First-principles data

formula; symmetry; system; theory; remark; substitution energy E_sub [eV]
CN2Zr3; I4/mmm; substitutional boron impurity at the nitrogen site, 1 in 10; PBEsol; -; 2.83
SnCuO2; P4mm; Cd substituting for Cu, 1 in 8; PBE+D3(BJ); -; -1.23
CGePb2; R3m; substitutional boron impurity at the carbon site, 1 in 7; PET-OMAD-S (machine-learned potential); -; -1.41
TiTaC2; P4/mmm; Hf substituting for Ti, 1 in 8; MACE-MPA-0 (machine-learned potential); -; -0.11
GaAl3O6; R3; Si substituting for Al (site 1 of 3), 1 in 12; r²SCAN; doubtful: it includes the strain energy of another functional's geometry; 4.95
IrO4Ta; Pmn2_1; substitutional titanium impurity at the tantalum site, 1 in 4; vdW-DF-cx; -; -1.61
Ga4AlN3P2; Cm; Si substituting for N (next to 3 Al and 1 Ga), 1 in 9; PBEsol; -; 2.92
zinc-blende Si0.5Ge0.5; -; substitutional manganese impurity at the silicon site, 1 in 27; LDA; doubtful: it includes the strain energy of another functional's geometry; 2.11
ordered Ga0.5In0.5As; P3m1; substitutional zinc impurity at the indium site (site 1 of 2), 1 in 8; PBE+D3; doubtful: it includes the strain energy of another functional's geometry; 0.07
C2HfN2Nb3; P-6m2; substitutional oxygen impurity at the nitrogen site, 1 in 8; PBE; -; -1.57
Ag7Li; Fm-3m; substitutional copper impurity at the silver site (next to 12 Ag), 1 in 28; PBE; doubtful: it includes the strain energy of another functional's geometry; 0.25
Mg2SnZn3S3Se3; P31m; Sb substituting for Se, 1 in 9; PBE; -; 2.10
N3Ti2Zr; P-3m1; substitutional niobium impurity at the titanium site, 1 in 8; PET-OMat-S (machine-learned potential); -; 1.52
O2Sc2Se; I4/mmm; substitutional iodine impurity at the selenium site, 1 in 5; PBEsol; -; 0.87
zinc-blende gallium phosphide; F-43m; substitutional zinc impurity at the gallium site, 1 in 16; PBE; -; 0.84
InPPt5; P4/mmm; substitutional gallium impurity at the phosphorus site, 1 in 4; PBE; -; 0.21
Hf3P2; Pnma; substitutional niobium impurity at the hafnium site (site 1 of 3), 1 in 24; PBE; doubtful: it includes the strain energy of another functional's geometry; 0.68
chalcopyrite CuGaSe2; I-42d; Hg substituting for Cu, 1 in 8; WC; doubtful: it includes the strain energy of another functional's geometry; 1.22
tetragonal rutile vanadium dioxide; -; substitutional tantalum impurity at the vanadium site, under +1.6% of biaxial strain in the (001) plane, 1 in 8; WC; doubtful: it includes the strain energy of another functional's geometry; -1.67
Nb2AsP; Imm2; Si substituting for As, 1 in 9; r²SCAN; doubtful; 1.00
Bi2NiPtY2; R3m; substitutional cobalt impurity at the nickel site, 1 in 4; PBE; -; 0.77
Rh2Si2Y; I4/mmm; substitutional cobalt impurity at the rhodium site, 1 in 10; rSCAN; doubtful: it includes the strain energy of another functional's geometry; 1.11
Al2As3In; P3m1; substitutional magnesium impurity at the aluminum site (site 1 of 2), under -1% of biaxial strain in the (0001) plane ({111} on the underlying cubic axes), 1 in 8; PBEsol; -; 0.54
ordered Ge0.25Si0.75O2; C2; substitutional aluminum impurity at the silicon site (site 2 of 2), 1 in 6; PET-OMat-S (machine-learned potential); -; 2.30
HfNi3; P63/mmc; Ta substituting for Hf, 1 in 6; r²SCAN; doubtful: it includes the strain energy of another functional's geometry; 0.73
Pb7S5Te2; P-1; Li substituting for Pb (next to 5 S and 1 Te), 1 in 14; r²SCAN; -; -0.46
Ga2Al2N3As; P3m1; Cd substituting for Ga (4-fold site), 1 in 8; MACE-MPA-0 (machine-learned potential); -; 1.32
GeHf3Rh3Si2; P3; substitutional gallium impurity at the silicon site (next to 3 Hf and 6 Rh), 1 in 6; PBEsol; -; 0.73
Al3Lu; P6_3/mmc; substitutional cadmium impurity at the aluminum site, 1 in 18; PBEsol; -; 0.41
ordered W0.75Mo0.25O3; P4; substitutional vanadium impurity at the tungsten site (site 3 of 3), 1 in 6; PBE; doubtful; 1.75
S4VW; P-6m2; substitutional antimony impurity at the tungsten site, 1 in 4; r²SCAN; doubtful: it includes the strain energy of another functional's geometry; 5.65
TiV3O8; Cmmm; P substituting for O (site 3 of 3), 1 in 16; r²SCAN; doubtful; 5.46